Computed values

With MACE-MPA-0 (machine-learned potential), we obtain for BaSnBi2 (Cmcm) a formation energy of -0.43 eV/atom.
With HSE06, we obtain for BiIr2O6 (P-31m) (remark: not the ground state; doubtful: it includes the strain energy of another functional's geometry) a formation energy of -0.74 eV/atom.
Calculations on Pt3Ti2Se10 (C2/m) with HSE06+D3(BJ) (remark: doubtful: it includes the strain energy of another functional's geometry) yield a formation energy of -0.75 eV/atom.
Calculations on Al3Sc2La (P4/mmm) with MACE-MPA-0 (machine-learned potential) yield a formation energy of -0.41 eV/atom.
With r2SCAN, we obtain for ZnCd2S3 (Cc) a formation energy of -0.85 eV/atom.
With rev-vdW-DF2, we obtain for OsHBrCl5 (Cm) a formation energy of -0.49 eV/atom.
Calculations on MAX-phase GaTi2C with AM05 (remark: doubtful: it includes the strain energy of another functional's geometry) yield a formation energy of -0.84 eV/atom.
With BEEF-vdW, we obtain for MgHf2C (R3m) (remark: doubtful: it includes the strain energy of another functional's geometry) a formation energy of -0.48 eV/atom.
With r2SCAN, we obtain for GaNi5Ir2 (Fmmm) a formation energy of -0.07 eV/atom.
Calculations on Co2Fe3 (P4/mmm) with SevenNet-l3i5 (machine-learned potential) yield a formation energy of -0.08 eV/atom.
With r2SCAN, we obtain for YSeF (P63/mmc) a formation energy of -3.19 eV/atom.
With PBEsol, we obtain for OsRb2Cl4Br2 (I4/mmm) a formation energy of -1.19 eV/atom.
With SOGGA, we obtain for MgBa2SeO6 (Fm-3m) (remark: doubtful: it includes the strain energy of another functional's geometry) a formation energy of -2.16 eV/atom.
With TM, we obtain for PtTiSeSTe2 (P1) (remark: doubtful: it includes the strain energy of another functional's geometry) a formation energy of -0.72 eV/atom.
With HSE06, we obtain for Ti8Co3Ni (C2/m) (remark: doubtful) a formation energy of -0.32 eV/atom.
Calculations on Cs2InBiI6 (Fm-3m) with PET-OMat-S (machine-learned potential) yield a formation energy of -1.04 eV/atom.